Calculated properties

We ran harmonic transition-state theory on r2SCAN+rVV10//rev-vdW-DF2 on the reaction Ru(MeCp)2* → Ru(MeCp)* + (MeCp)* on Ru(0001) precovered with 7.5 CO per nm² (1.59 nm² cell) (remark: the same calculation in rev-vdW-DF2 missed its lab check on clean surfaces' barriers; any barrier to entering the layer is left out; may be too fast, as any rise to the separated fragments isn't counted) and found that its decadic logarithm of the reactive sticking coefficient at 300 °C in the absence of blocking by the layer is -0.3.
We ran harmonic transition-state theory on RPBE//rev-vdW-DF2 on the reaction Si2H6* → 2 SiH3* on Mo(321) precovered with 6.3 Br per nm² (1.11 nm² cell) (remark: the barrier may be far too high, as the path may not begin at the reactant's lowest pose; the layer rearranges into a higher form than its reference, and a lower one may exist; only an estimate, as no saddle converged) and found that its decadic logarithm of the reactive sticking coefficient at 300 °C in the absence of blocking by the layer is -12.1.